DFT results

## tetragonal CaNi$_{2}$Ge$_{2}$ (I4/mmm), (0 0 1) face, non-spin-polarized
r²SCAN results
surface energy σ: 1.19 J/m²